Calculated properties

With DFT (r2SCAN), we obtain for N_O in Li₃SrNb₄O₁₂ (space group Im-3, cubic) (1 out of 24) a substitutional energy of 3.27 eV.